First-principles data

PET-OMat-S (machine-learned potential) predicts that gold-site lithium in Au2Mg2Ba (space group I4/mmm, tetragonal) (1-in-10 replacement) has a ΔE_sub of 1.51 eV. PET-OMat-S (machine-learned potential) predicts that iridium-site ruthenium in Ga2IrCr (space group Fm-3m, cubic) (1-in-8 replacement) has a ΔE_sub of 0.08 eV. HISS gives Cu3ScY2 (space group P4/mmm, tetragonal) a near-Fermi-level density of states (DOS, window half-width ≈ 0.2 eV) of 0.473 states/eV per atom. SCAN+rVV10 gives orthorhombic copper germanate (space group Pmma, orthorhombic) (remark: not the ground state) a maximum local spin moment of 0.711 μ_B. HSE predicts that the neutral aluminum vacancy (next to 6 Al and 6 Ti) in Al2TaTi3N2 (space group P3m1, trigonal) (32-atom supercell) has a near-Fermi-level density of states (DOS, window half-width ≈ 0.4 eV) of 0.384 states/eV per atom. GGA-PBEsol gives WPtSrO6 (space group P312, trigonal) (remark: without LO-TO splitting) a highest-frequency Γ mode without LO–TO splitting of 746 1/cm. r²SCAN gives MnAlSi (space group I4mm) an enthalpy of formation of -0.31 eV/atom. optB88-vdW gives the neutral silicon vacancy in Ba2SiSe5 (space group Cm, monoclinic) (32-atom supercell, referenced to the pure elements) (remark: doubtful: it includes the strain energy of another functional's geometry) a defect formation energy of 2.95 eV. MACE-MPA-0 (machine-learned potential) predicts that neutral interstitial nitrogen in Al4CuNiCo2 (space group Amm2, orthorhombic) (32-atom supercell, referenced to the pure elements) has a defect formation energy of 1.04 eV. SevenNet-0 (machine-learned potential) gives cadmium-site iridium in stannite-type SnCdCu2Te4 (1-in-4 replacement) a ΔE_sub of 1.17 eV. HSEsol gives Ga2Ag2SSe3 (space group C2, monoclinic) a median photon energy hν for optical transitions of 5.755 eV. HSE06+D3(BJ) predicts that an isolated sheet of VZr3S8 (space group R-3m, rhombohedral) (2-layer stack) has a maximum local spin moment of 1.050 μ_B. vdW-DF-cx predicts that Os3O6BrCl5 (space group Fmm2, orthorhombic) (remark: doubtful: it includes the strain energy of another functional's geometry) has an enthalpy of formation of -0.93 eV/atom. HISS predicts that Sb substituting for As (site 5 of 5) in In5Al3P3As5 (space group Pm) (1 in 10) has a calculated largest gap near EF of 1.862 eV and a calculated energy gap between occupied and unoccupied states of 1.862 eV. r²SCAN gives silicon-site antimony in Sr3SiO (space group Imma, orthorhombic) (1-in-8 replacement) an a-axis length of 7.125 Å, a lattice parameter b of 10.07 Å, a unit-cell edge length c of 7.163 Å, an avg. dopant–NN distance (12 neighbors) of 3.642 Å and a ΔV/V (per-atom volumes) of 0.382 %. HSE12 predicts that the AlZn2Y2 (1 0 0) surface (space group P4/mbm, tetragonal) (film 10.4 angstroms in thickness) has a near-Fermi-level density of states (DOS, window half-width ≈ 0.2 eV) of 0.700 states/eV per atom. v2-sregTM gives rhodium-site copper in Al7Rh2Ru5 (space group P2/m, monoclinic) (1-in-4 replacement) a near-Fermi-level density of states (DOS, window half-width ≈ 0.4 eV) of 0.544 states/eV per atom. WC gives the Zn2Au3Ti (1 1 0) surface (space group P4/mmm, tetragonal) (film 4.3 angstroms in thickness) a near-Fermi-level density of states (DOS, window half-width ≈ 0.2 eV) of 0.613 states/eV per atom, a spin polarization near EF of 12.16 % and a maximum local spin moment of 1.236 μ_B. HSE predicts that the (100) surface of MgZn3O4 (space group C2/m) (11.0 Å film) has an ionisation energy of 6.81 eV. r2SCAN+rVV10 predicts that tellurium-site silver in α-tellurium dioxide (1-in-16 replacement) has a cell spin magnetic moment of 1 μ_B and a maximum local spin moment of 0.114 μ_B. HSE gives the ZnCdMgSe3 (11-20) surface (space group P3m1, trigonal) (film 6.2 angstroms in thickness) a specific surface energy of 0.39 J/m2. LDA gives neutral interstitial nitrogen in PdPt2V (space group P4/mmm, tetragonal) (32-atom supercell) a near-Fermi-level density of states (DOS, window half-width ≈ 0.4 eV) of 1.040 states/eV per atom, a spin polarization near EF of 53.25 %, a cell spin magnetic moment of 9.465 μ_B and a maximum local spin moment of 1.302 μ_B. r²SCAN predicts that zirconium-site hafnium in Al4NbZr (space group F-43m, cubic) (1-in-4 replacement) has a near-Fermi-level density of states (DOS, window half-width ≈ 0.4 eV) of 0.401 states/eV per atom. DD-RSH-CAM gives beta-Al2TiO5 (space group Cmcm) a calculated largest gap near EF of 6.683 eV and a calculated energy gap between occupied and unoccupied states of 6.683 eV. r²SCAN predicts that Rb3Ag3SbSe8 (space group P1) (close pair) (remark: doubtful: the reference from which the result counts may be unsound) has a defect–defect interaction energy (negative if attractive) of 0.644 eV. r²SCAN gives copper-site vanadium in 2H delafossite CuYO2 (1-in-8 replacement) a ΔE_sub of 0.29 eV. optPBE-vdW predicts that a (100) slab of PdK2S2 (ca. 9 Å thick, outermost potassium exchanged for sodium) has a work function Φ of 3.57 eV. r²SCAN predicts that bismuth-site arsenic (next to 8 Bi and 4 Ca) in Bi6LaCa (space group P4/mmm, tetragonal) (1-in-24 replacement) (remark: doubtful) has a ΔE_sub of -0.03 eV. GGA-PBEsol predicts that the Al2Ni2Sc (1 0 0) surface (space group P4/nmm, tetragonal) (film 3.8 angstroms in thickness) has a near-Fermi-level density of states (DOS, window half-width ≈ 0.2 eV) of 0.703 states/eV per atom. r2SCAN+SOC gives molybdenum-site zirconium (6-fold site) in pentamolybdenum trisilicide (space group C2/c, monoclinic) (1-in-20 replacement) a near-Fermi-level density of states (DOS, window half-width ≈ 0.4 eV) of 0.597 states/eV per atom. MACE-MPA-0 (machine-learned potential) gives SrPdZnSn2 (space group P4/nmm) (remark: without LO-TO splitting) a highest-frequency Γ mode without LO–TO splitting of 166 1/cm. r2SCAN+SOC predicts that the AgY3Mg2 (1 1 0) surface (space group P4/mmm, tetragonal) (film 10.4 angstroms in thickness) has a work function Φ of 3.61 eV.